Computed values

Formula & Space group & Functional & Mean electron mass [m_e] \\
\hline
hexagonal Sc$_2$GaAlO$_6$ & P$\bar{6}$m2 & mBJ & 0.70 \\